clean (0001) face of ruthenium versus the (0001) face of β-Si3N4 carrying 6.0 OH and 6.0 NH groups per square nanometer, initial uptake of tricarbonyl(trimethylenemethane)ruthenium after the inhibitor 3-hexyne (100 Pa; a full layer wherever it stays), at 10 Pa precursor; transition-state theory on optB88-vdW//r²SCAN+rVV10 (no better than guessing on published processes) (remark: r2SCAN+rVV10 missed its lab check on sticking probabilities; first steps on ideal surfaces, not a film's selectivity; the slab has a lower form; this approach missed its lab check on selectivity; uptake on Ru(0001) is rough; uptake on hydroxylated Si3N4 may be too low); log10(rate on Ru(0001) / rate on hydroxylated Si3N4) at 150 °C: -9.2